First-principles data

According to r²SCAN with spin–orbit coupling, Al3BC (P6_3/mmc, hexagonal) (remark: The undoped crystal's own electrons and holes change the coefficient by 10 μV/K or more up to 10¹⁸ per cm³ at 600 K and up to 10¹⁹ at 900 K, and the second set's often at heavier doping and lower temperature too. Those values hang on the gap, and on giving electrons and holes the same relaxation time. r2SCAN usually makes a gap too narrow. HSE06 gives these bands a gap of 0.99 eV) has an intrinsic carrier conc. (T = 300 K) of 3.1e+13 per cm³.
At the r²SCAN with spin–orbit coupling level, Ba2Sc2O5 (P4/mmm, tetragonal) shows an intrinsic carrier conc. (T = 900 K) of 1.1e+15 per cm³.
According to r²SCAN with spin–orbit coupling, BaLaGaS4 (P2_1/m, monoclinic) has an intrinsic carrier conc. (T = 900 K) of 3.1e+14 per cm³.
According to HSE06 with spin–orbit coupling, NaAsS2 (P2_1/c, monoclinic) has an intrinsic carrier conc. (T = 900 K) of 5.2e+14 per cm³.
According to r²SCAN with spin–orbit coupling, LaYCu2O2S2 (P4mm, tetragonal) has an intrinsic carrier conc. (T = 900 K) of 8.8e+14 per cm³.
According to r²SCAN with spin–orbit coupling, C6H2KN3O7 (P21/m) has an intrinsic carrier conc. (T = 900 K) of 5.4e+15 per cm³.
At the HSE06 with spin–orbit coupling level, silicon-III shows an intrinsic carrier conc. (T = 300 K) of 1.4e+19 per cm³, an intrinsic carrier conc. (T = 600 K) of 2.9e+19 per cm³ and an intrinsic carrier conc. (T = 900 K) of 5e+19 per cm³.
At the HSE06 with spin–orbit coupling level, Ga2MoO6 (P42/mnm) shows an intrinsic carrier conc. (T = 900 K) of 4.9e+14 per cm³.
At the r²SCAN with spin–orbit coupling level, low-pressure magnesium boron nitride shows an intrinsic carrier conc. (T = 900 K) of 1.7e+15 per cm³.
At the HSE06 with spin–orbit coupling level, ordered Hg0.25Cd0.75S (Pmn2_1, orthorhombic) shows an intrinsic carrier conc. (T = 900 K) of 6.4e+14 per cm³.
At the HSE06 with spin–orbit coupling level, rubidium hexaiodoplatinate (Fm-3m, cubic) shows an intrinsic carrier conc. (T = 600 K) of 1.5e+16 per cm³ and an intrinsic carrier conc. (T = 900 K) of 5.9e+17 per cm³.
At the r²SCAN with spin–orbit coupling level, BaB2Se6 (Cmce, orthorhombic) shows an intrinsic carrier conc. (T = 900 K) of 6.4e+14 per cm³.
At the r²SCAN with spin–orbit coupling level, TlSbP2S6 (P2_1, monoclinic) shows an intrinsic carrier conc. (T = 900 K) of 9.8e+14 per cm³.
At the HSE06 with spin–orbit coupling level, Ba3Te2S (P-3m1) shows an intrinsic carrier conc. (T = 900 K) of 2.4e+14 per cm³.
According to HSE06 with spin–orbit coupling, Sr2Ca2Bi2S (I4/mmm, tetragonal) has an intrinsic carrier conc. (T = 600 K) of 9.2e+15 per cm³ and an intrinsic carrier conc. (T = 900 K) of 2.5e+17 per cm³.
At the HSE06 with spin–orbit coupling level, CuCoZrS4 (Imma, orthorhombic) shows an intrinsic carrier conc. (T = 600 K) of 1.3e+16 per cm³ and an intrinsic carrier conc. (T = 900 K) of 5.6e+17 per cm³.
According to HSE06 with spin–orbit coupling, BiIn3S6 (P2_1/m, monoclinic) has an intrinsic carrier conc. (T = 900 K) of 1.3e+15 per cm³.
At the HSE06 with spin–orbit coupling level, beryllium diphosphide (P4_12_12, tetragonal) shows an intrinsic carrier conc. (T = 900 K) of 4.3e+14 per cm³.
At the HSE06 with spin–orbit coupling level, BiInS3 (Pnma, orthorhombic) shows an intrinsic carrier conc. (T = 900 K) of 2.3e+15 per cm³.
At the HSE06 with spin–orbit coupling level, CuInSeS (I2_12_12_1, orthorhombic) shows an intrinsic carrier conc. (T = 900 K) of 8e+16 per cm³.
At the HSE06 with spin–orbit coupling level, CuAsO3 (R-3, rhombohedral) (remark: The holes are so heavy that they may hop rather than move in bands, which the calculation assumes) shows an intrinsic carrier conc. (T = 900 K) of 2.3e+18 per cm³.
At the r²SCAN with spin–orbit coupling level, KCuS (Pnma, orthorhombic) shows an intrinsic carrier conc. (T = 900 K) of 1.5e+15 per cm³.
At the HSE06 with spin–orbit coupling level, YCu2ScO2Se2 (P4mm, tetragonal) shows an intrinsic carrier conc. (T = 900 K) of 4.1e+14 per cm³.
At the r²SCAN with spin–orbit coupling level, CdC6O4Cl2·3H2O (C2/c, monoclinic) (remark: The undoped crystal's own electrons and holes change the coefficient by 10 μV/K or more up to 10¹⁸ per cm³ at 900 K, and the second set's often at heavier doping and lower temperature too. Those values hang on the gap, and on giving electrons and holes the same relaxation time. r2SCAN usually makes a gap too narrow. HSE06 gives these bands a gap of 2.11 eV; The holes are so heavy that they may hop rather than move in bands, which the calculation assumes) shows an intrinsic carrier conc. (T = 600 K) of 1.9e+15 per cm³.